LDA on r2SCAN+rVV10 geometries predicts that a vacancy of O at the 180° domain wall on (100) in polar orthorhombic (Pca21) ZrO2 (with the tetragonal pattern reversed and the polar layers in register, charge 0, defect at (0.25, 0.75, 0.25) of the non-polar parent's cell, 3-fold O site, one defect per 51 Å² of wall, wall moving with oxygen crossing the cation plane) (remark: not checked against measurements) has a barrier for the same area of wall without the defect of 0.103 eV. PBE0-D3(BJ)//ωB97X-D3(BJ) gives gaseous Ti(OMe)3 (name: trimethoxotitanium) (remark: not checked against measurements) a vertical ionization energy of 6.89 eV and an adiabatic ionization energy of 6.63 eV. RPBE//rev-vdW-DF2 gives surface-bound Mo(C6H6)(NH2) on (001)-oriented, Mo/N-terminated beta-phase Mo2N (remark: the same calculation in rev-vdW-DF2 missed its lab check) a formation energy (against Mo(s), CH4(g), NH3(g) and H2(g)) of 7.08 eV. RPBE//r2SCAN+rVV10 predicts that the reaction PH3(g) → PH2* + H* (dissociative adsorption) at the two atoms of one dimer (bare Si and bare Si) on clean Si(001) 2×1 (periodic surface cell, 2.36 nm²) (remark: not checked against measurements) has an adsorption energy before reaction (negative if bound) of -0.71 eV and a reaction energy (from the separated reactants to the product) of -1.74 eV.